We ran optB88-vdW//PBE0-D3(BJ) on the gas-phase reaction IrF5 → IrF4 + F (remark: not checked against measurements) and found that its reaction enthalpy at 298 K is 225.6 kJ mol⁻¹. When the protolytic elimination of CH4 from SiH(CH3)3 + HCOOH to form SiH(CH3)2(OCHO) in the gas phase is calculated with ωB97M-V//ωB97X-D3(BJ), the enthalpy of reaction at 298 K is -103.1 kJ mol⁻¹, the ΔGr at 1 bar and 100 °C is -95.4 kJ mol⁻¹, the ΔGr at 1 bar and 200 °C is -92.9 kJ mol⁻¹, the ΔGr at 1 bar and 300 °C is -90.4 kJ mol⁻¹ and the ΔGr at 1 bar and 400 °C is -87.7 kJ mol⁻¹. When the protolytic elimination of C2H6 from Al(C2H5)3 + HCl to form Al(C2H5)2Cl in the gas phase is calculated with ωB97M-V//ωB97X-D3(BJ), the enthalpy of reaction at 298 K is -183.4 kJ mol⁻¹, the ΔGr at 1 bar and 100 °C is -185.2 kJ mol⁻¹, the ΔGr at 1 bar and 200 °C is -186.0 kJ mol⁻¹, the ΔGr at 1 bar and 300 °C is -186.5 kJ mol⁻¹ and the ΔGr at 1 bar and 400 °C is -187.0 kJ mol⁻¹. We ran ωB97M(2)//PBE0-D3(BJ) on the gas-phase reaction Ru(MeCp)(dmpd) + H2 → Ru(dmpd)H + MeCpH (dmpd: 2,4-dimethylpentadienyl) (remark: not checked against measurements) and found that its reaction enthalpy at 298 K is 331.4 kJ mol⁻¹. We ran r2SCAN-D4//PBE0-D3(BJ) on the gas-phase reaction MoI4 + SiH4 → MoHI3 + SiH3I (remark: not checked against measurements) and found that its reaction enthalpy at 298 K is 63.7 kJ mol⁻¹. We ran ωB97M(2)//PBE0-D3(BJ) on the gas-phase reaction Mo(N(CH3)2)4 → Mo(CH3NCH2)(N(CH3)2)2 + HN(CH3)2 (remark: not checked against measurements) and found that its reaction enthalpy at 298 K is 170.4 kJ mol⁻¹. When the gas-phase reaction SnMe3(OEt) → SnHMe3 + MeCHO is calculated with r2SCAN-D4//PBE0-D3(BJ) (remark: not checked against measurements), the reaction enthalpy at 298 K is 97.3 kJ mol⁻¹. When the gas-phase reaction WCl5 → WCl4 + Cl is calculated with r2SCAN+rVV10//PBE0-D3(BJ) (remark: spin-orbit coupling is treated only roughly), the reaction enthalpy at 298 K is 283.4 kJ mol⁻¹.